Simulation summary

| Crystal | Symmetry | Functional | Reflectance (450 nm) [%] | Reflectance (550 nm) [%] | Reflectance (633 nm) [%] | Reflectance (650 nm) [%] |
|---|---|---|---|---|---|---|
| La4IrAsSe2 | P2/m | r2SCAN+rVV10 | 37 | 34 | 30 | 29 |
| SrCu5Al7 | Imm2 | DFT (r2SCAN) | 66 | 63 | 63 | 63 |
| Y2NiPt | P2_1/m | DFT (r2SCAN) | 48 | 54 | 54 | 54 |
| FeCoRh4Ga2 | P4/mmm | DFT (r2SCAN) | 54 | 53 | 53 | 54 |
| VCoRh2 | P4/mmm | DFT (r2SCAN) | 70 | 69 | 69 | 68 |
| Mg3In11 | Immm | DFT (r2SCAN) | 86 | 86 | 85 | 85 |
| Nb2MoRh | P4/mmm | DFT (r2SCAN) | 58 | 67 | 70 | 71 |
| SrZn12 | I4/mmm | DFT (r2SCAN) | 76 | 75 | 74 | 74 |